Calculated properties

Formula  Space group  Method  Reflectance at 450 nm [%]  Reflectance at 550 nm [%]  Reflectance at 633 nm [%]  Reflectance at 650 nm [%]
Y4Sb3Te  Pmmm  r2SCAN+rVV10  37  37  34  33
orthorhombic Ca3Ir4Ge4  #71  r²SCAN  50  54  55  54
tetragonal Sc2ZnGe2  #127  r²SCAN  52  48  47  47
La4Ga2O  I4/mmm  r²SCAN  50  51  52  51